Simulation summary

Q: What does HISS give for CrTiN (space group P4/nmm)?
A: The electronic density of states near the Fermi level (within about 0.2 eV) is 0.341 states/eV per atom.

Q: What does HSE give for EuLaZn3In (space group P3m1)?
A: The electronic density of states near the Fermi level (within about 0.2 eV) is 0.503 states/eV per atom, the spin polarisation near the Fermi level is -6.74 %, the G_VRH is 23.32 GPa, the VRH Young's modulus is 58.82 GPa, the C11 is 93.92 GPa and the C12 is 24.18 GPa.

Q: What does revTPSS give for Cu3Ni (space group I4/mmm) (on the lattice of Cu3Al)?
A: The electronic density of states near the Fermi level (within about 0.2 eV) is 0.523 states/eV per atom, the ⟨vF⟩ is 4.948 10⁵ m/s and the largest atomic spin magnetic moment is 0.000 Bohr magnetons.

Task: estimate the HSE03 result for L12 GaFe3.
Answer: electronic density of states near the Fermi level (within about 0.2 eV) 0.611 states/eV per atom, spin polarisation near the Fermi level -57.08 % and largest atomic spin magnetic moment 2.952 Bohr magnetons
As measured, GaFe3 (Fm-3m) has an ordered moment of 2.18 μB (for Fe, 298 K, site D).

Q: What does HSEsol give for ordered GeAs0.25P0.75 (space group I4mm)?
A: The electronic density of states near the Fermi level (within about 0.2 eV) is 0.206 states/eV per atom.

Task: estimate the GGA-PBEsol result for Ni3B (space group R-3c).
Answer: electronic density of states near the Fermi level (within about 0.2 eV) 0.445 states/eV per atom, G_VRH 57.40 GPa, VRH Young's modulus 158.3 GPa, C11 298.1 GPa, C12 200.1 GPa and C13 175.9 GPa

Q: What does optB88-vdW give for Al5Cu2Ru3 (space group P4/mmm)?
A: The electronic density of states near the Fermi level (within about 0.2 eV) is 0.517 states/eV per atom.

Q: What does GFN1-xTB (tight binding) give for Ge3C (space group R3m) (-0.75% uniaxial strain along [11-20])?
A: The electronic density of states near the Fermi level (within about 0.2 eV) is 0.125 states/eV per atom, the strain-induced change in total energy is 0.185 meV per atom and the axial stress under uniaxial loading (tensile positive) is -0.531 GPa.

Q: What does PBEsol+SOC give for NdNi4Cd (space group F-43m)?
A: The electronic density of states near the Fermi level (within about 0.2 eV) is 1.615 states/eV per atom, the largest atomic spin magnetic moment is 2.812 Bohr magnetons and the max. abs. orbital moment on a single atom is 1.968 Bohr magnetons.

Task: estimate the r2SCAN+SOC result for Ta3Hf2N4 (space group P-3m1).
Answer: electronic density of states near the Fermi level (within about 0.2 eV) 0.323 states/eV per atom

Task: estimate the r²SCAN result for GaCo2Y3 (space group P4/mmm) (biaxially strained by -2.25% in the (001) plane, cell otherwise fixed).
Answer: electronic density of states near the Fermi level (within about 0.2 eV) 0.480 states/eV per atom, spin polarisation near the Fermi level -3.58 %, largest atomic spin magnetic moment 1.398 Bohr magnetons and half-trace of the in-plane stress tensor (compression negative) -4.085 GPa

Q: What does GGA-PBEsol give for AuIrPdTi (space group I-4m2) (in the TiPdNiAu lattice)?
A: The electronic density of states near the Fermi level (within about 0.2 eV) is 0.486 states/eV per atom, the ⟨vF⟩ is 4.340 10⁵ m/s, the ħω_p (directional average) is 4.664 eV, the intraband plasma frequency ωp (E ∥ ab) is 4.204 eV, the Drude ħω_p (c-axis component) is 5.469 eV and the (ρλ)_avg over directions is 12.35 10⁻¹⁶ Ω m².

Q: What does GGA-PBEsol give for Rh2Ge (space group P-62m) (in the Pd2Ge lattice)?
A: The electronic density of states near the Fermi level (within about 0.2 eV) is 1.165 states/eV per atom.

Q: What does GGA-PBEsol give for B4PNSb2 (space group R3m)?
A: The electronic density of states near the Fermi level (within about 0.2 eV) is 0.113 states/eV per atom.

Q: What does GGA-PBEsol give for A15 PtV3 (space group Pm-3n) (+2.4% (001) biaxial strain)?
A: The electronic density of states near the Fermi level (within about 0.2 eV) is 1.452 states/eV per atom, the strain-induced change in total energy is 21.69 meV per atom and the half-trace of the in-plane stress tensor (compression negative) is 10.29 GPa.

Q: What does PBEsol+SOC give for Zr2CSi (space group P63/mmc)?
A: The electronic density of states near the Fermi level (within about 0.2 eV) is 0.368 states/eV per atom.

Task: estimate the HSE result for Cu4BaAs2 (space group Cmmm) (at a pressure of 20 GPa).
Answer: electronic density of states near the Fermi level (within about 0.2 eV) 0.243 states/eV per atom

Q: What does r2SCAN+SOC give for Sn3PdLa2 (space group Cm)?
A: The electronic density of states near the Fermi level (within about 0.2 eV) is 0.546 states/eV per atom.

Q: What does r2SCAN-L give for Tl3InP2Bi2 (space group C2)?
A: The electronic density of states near the Fermi level (within about 0.2 eV) is 0.076 states/eV per atom.

Task: estimate the WC result for WRhCu2 (space group P4/mmm).
Answer: electronic density of states near the Fermi level (within about 0.2 eV) 1.106 states/eV per atom and ⟨vF⟩ 3.014 10⁵ m/s

Task: estimate the LDA+U result for La2SbO2 (space group I4/mmm).
Answer: electronic density of states near the Fermi level (within about 0.2 eV) 0.172 states/eV per atom

Task: estimate the rev-vdW-DF2 result for SnIn2STe2 (space group P3m1).
Answer: electronic density of states near the Fermi level (within about 0.2 eV) 0.316 states/eV per atom

Q: What does LDA give for Ti2VGe2Si4 (space group C222)?
A: The electronic density of states near the Fermi level (within about 0.2 eV) is 0.360 states/eV per atom.

Q: What does r²SCAN give for hexagonal TaB2 (under uniaxial strain of -2% in the [11-20] direction)?
A: The electronic density of states near the Fermi level (within about 0.2 eV) is 0.330 states/eV per atom, the ⟨vF⟩ is 8.981 10⁵ m/s, the strain-induced change in total energy is 6.527 meV per atom and the axial stress under uniaxial loading (tensile positive) is -11.98 GPa.